wurtzite gallium nitride (P63mc, no. 186), interstitial fluorine adjacent to gallium-site zinc, most favourable atomic arrangement for each defect charge
functional: HSE06
remark: the pair may not be bound; not checked against measurements
relaxation volume (charge state -2, electron reservoir at the VBM): 11.0 Å^3
relaxation volume in charge state -2 with the Fermi level at the conduction band minimum: -1.2 Å^3
dE_f/dε_∥ ((001) biaxial strain, tension positive, charge state -2, E_F = E_VBM): -172 meV/%
strain sensitivity of the defect formation energy under [100] uniaxial tensile stress, signed minimum over orientations (q = -2, Fermi level at VBM): -66 meV/%
upper limit over orientations of the formation energy vs. tensile strain slope, uniaxial stress along [100], charge -2, Fermi energy at the valence band edge: -55 meV/%